Simulation summary

SevenNet-l3i5 (machine-learned potential) run on (100) barium zinc oxysulfide surface [Pca2₁], 9.4 Å film finished: surface energy = 0.3 J/m^2
PBEsol run on Ta₃NbCo₈Ga₄ [Pm3̄m] finished: V/N = 13 Å^3/atom
HSE06 run on (001) Sc₅CN₄ surface [I4/m], 9.0 Å film (remark: doubtful: it includes the strain energy of another functional's geometry) finished: surface energy = 1.4 J/m^2
r2SCAN run on (001) Mg₃PdAu surface [Cmcm], 9.4 Å film finished: work function Φ = 4.1 eV
PET-MAD-S 1.6 (machine-learned potential) run on PtPd5As [P4/mmm], neutral As-on-Pd antisite (12-fold site), 28-atom cell, from the pure elements finished: energy of formation = 0.0 eV
r²SCAN+D3(BJ)+SOC run on Mg₃Pt₁₂Au [P4/mmm] finished: DOS within ~0.4 eV of EF = 0.777 states/eV per atom
HSE06 run on Zr₅N₂ [P1̄], titanium-for-zirconium substitution (TiZr) (site 2 of 3), 1 in 20 (remark: doubtful: it includes the strain energy of another functional's geometry) finished: substitution energy = 0.2 eV
WC run on Co₂Ni₃Al₅ [C2/m] (remark: doubtful: it includes the strain energy of another functional's geometry) finished: E_f = -0.6 eV/atom
optB88-vdW run on (110) chalcopyrite ZnSiSb₂ surface, 8.5 Å film finished: ionization potential = 4.7 eV
PET-OMat-S (machine-learned potential) run on VWCr₂ [P4/mmm], neutral vanadium antisite on the tungsten site, 32-atom cell, from the pure elements finished: energy of formation = -0.2 eV
MEAM (force field) run on MnCo₃ [P6̄m2] finished: stiffness matrix element C44 = 58.75 GPa, Poisson's ratio from the Hill-averaged bulk and shear moduli = 0.329, longitudinal wave velocity of the polycrystalline aggregate = 5.718 km s⁻¹, vt (polycrystal) = 2.888 km s⁻¹, Debye temperature (elastic) = 430.1 K
HSEsol run on (112̄0) NaGdSe₂ surface [R3̄m], 8.3 Å film finished: ionization potential = 5.3 eV
PBEsol run on (112̄0) Mn₂AuC surface [R3̄m], 4.3 Å film finished: DOS within ~0.2 eV of EF = 0.702 states/eV per atom, spin polarization near the Fermi level = -9.51 %, largest local magnetic moment (spin contribution) = 2.634 μ_B
HSE06 run on Al₇As₂Sb₅ [R3m], lead-for-aluminum substitution (PbAl) (site 3 of 7), 1 in 21 finished: calculated highest occupied to lowest unoccupied eigenvalue gap = 0.000 eV
r²SCAN-L run on SrCaCu₂P₂ [P3̄m1], neutral copper vacancy (VCu), 24-atom cell, from the pure elements (remark: doubtful: it includes the strain energy of another functional's geometry) finished: energy of formation = 0.5 eV
rMS-RPBEl run on Ta4WSe10, Sb substituting for Ta (site 4 of 4) in a sheet, 1 in 8 finished: work function Φ = 5.2 eV
GW (G0W0 from r²SCAN) run on Zr₃PbO₈ [I4̄2m] finished: calculated largest spacing between adjacent energy levels near the Fermi level = 3.568 eV, calculated highest occupied to lowest unoccupied eigenvalue gap = 3.568 eV
HSE03 run on foordite (tin niobate), (001) surface, 8.3 Å film finished: ionization potential = 7.3 eV
r2SCAN run on (001) Mo₂VO₆ surface [P4₂/mnm], 12.5 Å film finished: average nearest-neighbor distance = 1.922 Å
r2SCAN run on Mg₂In₉Sn [P4/mmm], neutral indium vacancy (VIn) (site 4 of 4), 24-atom cell finished: mean outward displacement of first-shell atoms from the defect site = -0.081 Å, largest displacement of a host atom = 0.276 Å
SevenNet-0 (machine-learned potential) run on Nb₂WMo [F4̄3m] finished: VRH shear modulus G = 35.20 GPa, Young's modulus (Voigt–Reuss–Hill average) = 100.8 GPa, stiffness matrix element C11 = 287.8 GPa, stiffness matrix element C12 = 224.9 GPa, stiffness matrix element C44 = 37.93 GPa, Poisson's ratio from the Hill-averaged bulk and shear moduli = 0.432
HSE06 run on CaAgCu₄ [I4̄m2] finished: V/N = 16 Å^3/atom
r2SCAN run on Cs₂RbOCl [Cmcm] finished: length of lattice vector a = 4.295 Å, b-axis lattice constant = 14.84 Å, c-axis length = 10.60 Å
PBEsol run on wurtzite-stannite Cu₂CdSiSe₄, tellurium-for-copper substitution (TeCu), 1 in 8 finished: total spin magnetic moment of the cell = 0.983 μ_B, largest local magnetic moment (spin contribution) = 0.229 μ_B
PBEsol run on (010) β-diboron trioxide surface, 9.2 Å film finished: electron affinity (EA) = 1.5 eV
SOGGA run on CoAu2In2 [P3m1], Cu substituting for Au (11-fold site), 1 in 12 finished: DOS within ~0.4 eV of EF = 0.799 states/eV per atom, spin polarization near the Fermi level = -46.91 %, total spin magnetic moment of the cell = 6.99 μ_B, largest local magnetic moment (spin contribution) = 1.222 μ_B
r2SCAN run on Rb₂ZrBr₆ [Fm3̄m] finished: calculated band gap = 3.1 eV
r2SCAN run on HfCoSi2 [Cmcm] finished: DOS within ~0.2 eV of EF = 0.377 states/eV per atom
r²SCAN+D3(BJ) run on Zr3S5Te [P31m] finished: E_f = -1.7 eV/atom
r²SCAN+D3(BJ) run on (112̄0) Rb₂LiRhH₆ surface [P3̄m1], 11.8 Å film finished: electron affinity (EA) = 1.3 eV
r²SCAN+SOC run on (110) WSb₂S surface [C2/m], 9.4 Å film finished: work function Φ = 4.5 eV
PBEsol run on Ir₃RhIn₄ [I4/mmm] (remark: doubtful: the cell is unstable against strain in DFT) finished: stiffness matrix element C11 = 300.8 GPa, stiffness matrix element C12 = 108.8 GPa, stiffness matrix element C13 = 171.7 GPa, stiffness matrix element C33 = 239.1 GPa, stiffness matrix element C44 = 91.50 GPa